DFT results

## Sr₃ZrTiRuO₉ [P3m1, trigonal]
MACE-MPA-0 (machine-learned potential) results
Hill shear modulus: 74.32 GPa
Young's modulus (Voigt–Reuss–Hill average): 191.6 GPa
highest Γ-point phonon frequency of the simulation cell: 780.5 1/cm
ν (Hill average): 0.289
polycrystalline P-wave velocity: 6.794 km s⁻¹
speed of sound (shear waves, polycrystal): 3.700 km s⁻¹

## byströmite (magnesium antimonate), (100) surface, 4.7 Å film
MS2 results
IP: 8.3 eV

## LaScTe₃ [P3m1, trigonal], free-standing 2D crystal, 1 layer
PBE+D3(BJ) results
remark: doubtful
electron affinity χ: 4.2 eV

## Be₂Si₂As₃P [Pm, monoclinic], neutral missing arsenic atom (V(As)) (site 2 of 3), 32-atom cell, from the pure elements
MACE-MPA-0 (machine-learned potential) results
defect formation energy: 2.0 eV

## o-zirconium ruthenium phosphide, arsenic substitutional on phosphorus (As(P)), 25% As
r²SCAN results
unit-cell parameter a: 6.482 Å
lattice constant b: 3.912 Å
cell length c: 7.371 Å
average of the 9 shortest interatomic distances from the doping site: 2.671 Å
relative change in volume per atom: 2.047 %

## RhAl₃ [Pm3̄m, cubic], (111) surface, 8.9 Å film
WC results
remark: doubtful: it includes the strain energy of another functional's geometry
γ_surf: 0.8 J m-2

## alumina [R3̄, rhombohedral], (112̄0) surface, 9.6 Å film
PBEsol results
calculated min. direct gap: 3.679 eV
experiment: bulk Al2O3 (α, corundum, R-3c): band gap 8.75 eV

## TaW₂ZrSe₅S₃ [Pm, monoclinic]
PBE+D3(BJ) results
average DOS within approximately ±0.4 eV of the Fermi level: 0.513 states/eV per atom
mixing energy relative to TaW₂ZrS₈ and TaW₂ZrSe₈ in the Pmm2 structure: 5.285 meV atom⁻¹